| Formula | Space group | System | Theory | Combined contribution of all gallium atoms to the net spin magnetisation [electrons] | Combined contribution of all hydrogen atoms to the net spin magnetisation [electrons] | Combined contribution of all lithium atoms to the net spin magnetisation [electrons] | Combined contribution of all nitrogen atoms to the net spin magnetisation [electrons] |
|---|---|---|---|---|---|---|---|
| wurtzite GaN | P63mc | Li substituting for Ga neighboring an interstitial H atom (Li_Ga–H_i), defect charge +1, total spin 1, approximate point group Cs | DD-PBE0 on HSE06 geometries | -0.04 | 0.01 | 0.07 | 1.97 |